Computed values

HfO₂:(Ba,Ta) in the polar Pca2₁ phase, on 3.12% and 6.25% of cation sites respectively, stress-free, one quasi-random Hf29Ta2BaO64 cell
functional: r2SCAN+rVV10
remark: not checked against measurements
mean optical permittivity: 4.79

near-interfacial As vacancy in the Al₂O₃/InAs(001) heterostructure (In-terminated substrate), 2.0 Å into the InAs from interface 1, the upper cation-terminated (001) face of InAs against Al2O3, at a site bonded to 4 In, Fermi level at the VBM of InAs, against grey As
functional: HSE06
remark: one site in one model; includes a wider rearrangement of the stack; the defect moves or rebonds away from this site; a charge may be bound only by the small cell; not checked against measurements
formation energy (charge 0): 1.86 eV

Ti replacing Ni at the coincidence-site interface joining the (110) face of NiAl to a graphene bilayer, most stable site, one solute atom per 1.04 nm², matched at 9:20 surface cells, rotated by 30°, graphene strained by 0.8% and -1.2%
functional: r2SCAN+rVV10
remark: an idealized interface, with no sites tried inside the graphene
shortest Ti-C distance from the solute: 2.56 Å
shortest Ti-Al distance from the solute: 2.80 Å
shortest Ti-Ni distance from the solute: 3.11 Å
Bader charge of the Ti solute: 1.06 e
Hirshfeld magnetic moment of the Ti solute: 0.98 μB
Voronoi volume of the Ti solute: 16.5 Å³

conversion of adsorbed CHCHCCH(O)CH₂CH₂CC and adsorbed oxygen into adsorbed CCHCCH(O)CH₂CH₂CC and adsorbed OH on Ir(100)
functional: rev-vdW-DF2
remark: this method missed its lab check
activation barrier from the separately adsorbed reactants: 0.85 eV

wurtzite-type ZnO(0001) capacitor with Zr-terminated ZrN(111) electrodes at zero bias, 8 cation planes thick, rock-salt ZrN strained to fit the film, single domain
functional: LDA on r2SCAN+rVV10 geometries
remark: the same calculation in HSE06 missed its lab check; an interface reacted; sensitive to the k-mesh; a band edge is near the Fermi level in r2SCAN+rVV10, so carriers may spill into the film
electron barrier (interface that the polarization points away from): -0.40 eV
electron barrier (interface that the polarization points toward): -0.41 eV
hole barrier (interface that the polarization points away from): 1.16 eV
hole barrier (interface that the polarization points toward): 1.17 eV

Si(111), with one Cl on each top Si atom, Al atom (in C4H10AlO; bonded to O and C, and to Cl of the surface) of reacted AlMe2(OiPr) (split into C4H10AlClO (with Cl from the slab, with no bond to the surface) and CH3 (on Si)), coverage 0.87 per nm²
functional: PBEsol ΔSCF on r2SCAN+rVV10 geometries
remark: not checked against measurements; other products may be lower
core-level Al 2p3/2 binding-energy shift (relative to Al bonded to O and 2 C in gaseous AlMe2(OiPr)): 0.14 eV

adsorbate-free Ti(0001), surface Ti atom (bonded to H and 9 Ti; 0.1 Å below the adsorbate-free surface's top heavy atom) beside reacted HCOOH (split into CHO2 (on Ti) and H (on Ti)), coverage 0.84 per nm²
functional: RPBE ΔSCF on r2SCAN+rVV10 geometries
remark: its lab check passed, but had no case like this; other products may be lower
core-level Ti 2p3/2 binding energy (from the Fermi level, calibrated to one measured line): 453.56 eV
core-level Ti 2p3/2 binding-energy shift (relative to the substrate's own line): -0.17 eV

B diffusion along the Σ9 (221)[1-10] symmetric tilt grain boundary in bcc Mo
functional: GGA-PBEsol
remark: the same calculation in r2SCAN missed its lab check
migration barrier of the interstitial B (along [1-10]): 1.50 eV
migration barrier of the interstitial B (along [11-4]): 2.33 eV

As₂Se₃ (C2/m), Li_As center, on the 4i site with 6 Se neighbours at a mean 2.68 Å
functional: HSE06
remark: a further charge may be stable; this method missed its lab check
highest stable charge: 0.00 e
lowest stable charge: -2 e

Al2O3 on GaN(0001), Al atom (bonded to 5 O at 1.81 to 1.98 Å; 2.3 Å from the defect's centre; 2.2 Å into the amorphous Al2O3 from the interface at the Ga face (0001) of GaN) at an O vacancy (charge +2; 1.1 Å into the amorphous Al2O3 from the interface at the Ga face (0001) of GaN) in a stack
functional: HSE06
remark: one small model of the interface; the glass has partly ordered; includes a wider rearrangement of the stack
intrinsic-atomic-orbital (IAO) charge of Al (ground state): 1.33 e

AlInS₃ quintuple layer of α-In₂Se₃ type (S-In-S-Al-S from the top), the polar form is the one with its fourfold metal below, in a form with sixfold metals and the middle anion off-centre, on its own relaxed lattice
functional: LDA
remark: not checked against measurements
energy relative to the polar form: 5.95 meV per 5-atom cell

Ti₅Si₃ (P6₃/mcm), vanadium-for-Si substitution
functional: PBEsol on r2SCAN geometries
remark: not checked against measurements
solution energy (against bulk V and bulk Si): 3.15 eV

alpha-quartz GeO₂, Vac_Ge center, net spin 0 μB at charge 0 and 1 μB at charge -1, in a metastable form at charge -1
functional: DD-r2SCAN
remark: one charge is never the lowest (negative U); such values missed their lab check
vertical photoionization energy (electron release from charge -1): 3.46 eV
vertical emission energy if radiative (hole capture at charge -1): 4.37 eV

the reaction H2O2* → OOH* + H* on Rh(111) precovered with 2.5 Me-amd per nm², 1.57 nm² cell, Me-amd: N,N'-dimethylacetamidinate
functional: harmonic transition-state theory on RPBE//rev-vdW-DF2
remark: may be too fast, as any rise to the separated fragments isn't counted; a reactant or product has no intact minimum
log10 of the forward rate constant in s⁻¹ (200 °C): 5.7
log10 of the forward rate constant in s⁻¹ (300 °C): 6.8
log10 of the forward rate constant in s⁻¹ (400 °C): 7.6

atomic S adsorbed on ferromagnetic Ni(111), 2.1 S atoms/nm², most stable site
functional: rev-vdW-DF2
height of S above the clean surface's top atoms: 1.60 Å
distance from S to the nearest Ni: 2.13 Å
Bader charge of S: -0.38 e
change in the slab's magnetic moment: -0.6 μB

ZrPbO₃ (Pbam), Cr_Zr center
functional: r2SCAN with HSE06 band edges
remark: a charge may not be stable; such peaks were too low in GaN; this method missed its lab check on levels
emission peak if radiative (electron capture at charge 0): 1.60 eV

a-SnO₂, reaction Sn-O + H2O → Sn-OH + H-O of one molecule with one Sn-O bond, at one 2.05 Å bond picked as typical, with the attacked Sn bonded to 6 O, and the leaving O to 3 Sn at angles of 102° and 130° to the bond
functional: transition-state theory on r2SCAN+rVV10
remark: not checked against measurements; a learned potential made the glass; other bonds change too; may be several orders of magnitude too high; the search is unsure in glasses with a metal; the attacked bond doesn't fully break; includes a lasting rearrangement of the glass; no tunnelling or back reaction
log10 of the rate per bond in s⁻¹ (in equilibrium with the gas at 1 bar, 25 °C): -19.9

step CH₃CH₂I* → C₂H₅* + I* on DMPD-precovered Ru(0001) (1.3 DMPD/nm²), 1.59 nm² cell, dmpd: 2,4-dimethylpentadienyl
functional: harmonic transition-state theory on rev-vdW-DF2
remark: this method missed its lab check on clean surfaces' barriers; further bonds break past the saddle
log10 of the forward rate constant in s⁻¹ (200 °C): 11.8
log10 of the forward rate constant in s⁻¹ (300 °C): 12.0
log10 of the forward rate constant in s⁻¹ (400 °C): 12.2
log10 of the backward rate constant in s⁻¹ (300 °C, per site at unit coverages): -1.4

the reaction W(CH3)6* → W(CH2)(CH3)5* + H* on Si-terminated tetragonal WSi2(112) precovered with 4.8 CH3 per nm², 1.24 nm² cell
functional: r2SCAN+rVV10//rev-vdW-DF2
remark: the same calculation in rev-vdW-DF2 missed its lab check on clean surfaces' barriers; a lower path, on which other bonds change too, may exist; the clean surface's value is doubtful
energy of the transition state less that on the clean surface, both relative to the gas: 1.93 eV

amorphous Al2O3 on β-Ga2O3(-201), O atom (bonded to 3 Al at 1.80 to 1.88 Å; 2.7 Å from the defect's centre; 1.4 Å into the amorphous Al2O3 from the interface) at an O vacancy with added 2 F (charge 0; 0.9 Å into the amorphous Al2O3 from the interface) in a stack
functional: PBEsol ΔSCF on HSE06 geometries
remark: atoms' shifts narrowly missed their lab check; one small model of the interface; the glass has partly ordered
core-level O 1s binding-energy shift (relative to the same atom without the defect): -0.30 eV
initial-state part of the O 1s shift (relative to the same atom without the defect): -0.40 eV
final-state (screening) part of the O 1s shift (relative to the same atom without the defect): 0.10 eV

monoclinic ZrO2 (P21/c), Hf on Zr's site next to La on Zr's site, charge 0, spin 1/2, about C1 symmetry, nucleus: La with 7 O at 2.25 to 2.45 Å, part of the defect, 2.38 Å from the atom with the most spin
functional: r2SCAN on HSE06 geometries
remark: a lower, rearranged state exists
net spin on the atom (in its Voronoi cell): 0.023 electrons

amorphous InGaZnO4 (cooled at 3 K/ps), O atom (bonded to 2 In and 1 Ga; 3.29 Å from the defect) at interstitial H (charge +1; as a hydroxyl; nearest metals Ga at 2.2 Å, Zn at 2.4 Å, Zn at 2.4 Å, Zn at 2.5 Å and In at 2.7 Å)
functional: r²SCAN
remark: such values missed their lab check; a learned potential made the glass
quadrupole coupling C_Q of ¹⁷O: 2.95 MHz
field-gradient asymmetry η: 0.32

Σ7 (321)[-111] symmetric tilt boundary in fcc Al doped substitutionally with Ga, one Ga atom per 0.30 nm² of boundary, pulled along its normal at 0 K with the lateral lattice held, 52-site bicrystal 4.9 Å across at its narrowest with boundaries 14 Å apart
functional: r²SCAN
remark: not checked against measurements; the boundary with Ga rearranged before its highest stress; too small to tell from the scatter between runs
change in the ideal tensile strength from the clean boundary's: -3.6 %

VN (P-6m2), Au migration by the vacancy mechanism, on V's site, paired with a vacancy of V, rich limits set by the pure elements or spontaneous vacancies, ignoring other compounds
functional: optB86b-vdW on r2SCAN geometries
remark: the same calculation in r2SCAN missed its lab check; a structure wasn't relaxed in its final electronic state; diffusion in real samples may be far faster
activation energy of diffusion with equilibrium vacancies (V-rich): 7.05 eV
activation energy of diffusion with equilibrium vacancies (N-rich): 4.32 eV